DFT results

ordered Zr0.6Ti0.4N (C2/m, #12), under biaxial strain of -3% in the (100) plane by PBE → V/N 10.7 Å³/atom